DFT results

orthorhombic TaPt$_2$Ni (Pmmn, no. 59) | r²SCAN-L | theoretical band gap 0.00 eV